We ran r²SCAN on HSE06 geometries on a zirconium-on-hafnium substitution next to a titanium-on-hafnium substitution in monoclinic hafnium oxide (charge -1, spin 1/2, about C1 symmetry, nucleus: Hf with 7 O at 2.05 to 2.25 Å, 3.41 Å from the atom with the most spin) (remark: hardly checked against measurements for such a metal; the isotropic part lacks core polarization) and found that its ¹⁷⁷Hf isotropic hyperfine parameter a$_{iso}$ is 7.28 MHz and its ¹⁷⁷Hf anisotropic hyperfine parameter b (A∥ = a + 2b) is 0.12 MHz.